DFT results

a mean-field microkinetic model on RPBE//rev-vdW-DF2 (worse than guessing on published processes) predicts that thermal ALD of Ni2Si on Ni-terminated δ-Ni2Si(100) (axes b < a < c) from Ni(CH2CHCH2)2, then SiH2Cl2 (doses: 10 Pa for 2 s then 100 Pa for 10 s, with 5 s purges) (remark: this model missed its lab check; growth from the precursor alone may be false; the precursor already loosens a ligand as it lands; the model has no sink for the precursor's carbon, so any that stays limits growth; some by-products' volatility is assumed; unlimited, CVD-like growth from an endless supply of gas, off the film's composition, with solid C favoured) has a net growth per cycle (GPC) of Ni at 100 °C of 2.8 atoms/nm², a net growth per cycle (GPC) of Si at 100 °C of 2.7 atoms/nm², a net growth per cycle (GPC) of Ni at 200 °C of 4.9 atoms/nm² and a net growth per cycle (GPC) of Si at 200 °C of 4.5 atoms/nm².

transition-state theory on optB88-vdW//r2SCAN+rVV10 gives bis(ethylcyclopentadienyl)ruthenium adsorbed on a full inhibitor layer of C6H6 (bound by C6H6 → C6H6*; 2.5 per nm²), less one molecule per cell, on clean ruthenium (0001) surface (supercell area 1.57 nm², p_gas = 10 Pa) (remark: not checked against measurements; with estimated vibrations) a log₁₀ of the equilibrium fractional surface coverage of the undissociated molecule at 250 °C, reactions excluded of -5.4.

r2SCAN predicts that an O atom (bonded to 4 In; 3.72 Å from the defect) at an O vacancy holding one H (charge +1; as H on metal; the missing O was bonded to 4 In; nearest metals In at 2.2 Å, In at 2.2 Å, In at 2.5 Å, In at 3.1 Å and Zn at 3.4 Å) in amorphous oxide with a metal composition of In:Ga:Zn = 10:1:1 (remark: not checked against measurements; a learned potential made the glass; without the cell's charged background, about 0.2 eV higher per unit of positive charge; with the core hole its sign may differ) has an O 1s BE shift (initial state only) vs. mean O BE of the defect-free film of 0.05 eV and an initial-state O 1s core-level binding energy shift relative to the same atom in the defect-free structure of 0.08 eV.

RPBE on r2SCAN+rVV10 geometries gives Bi on free-standing graphene with a 21.8° tilt GB (5-7 defects) (remark: the same calculation in r2SCAN+rVV10 missed its lab check) a depth of the deepest binding site below the free-atom energy (positive if bound) of -0.09 eV, an energy at the top of the pass-through barrier, relative to the atom far from the sheet of 9.75 eV, a ΔE at the most stable site, relative to an adatom on the defect-free sheet of -0.02 eV and a relative energy of the pass-through transition state (zero: adatom on pristine sheet) of 9.64 eV.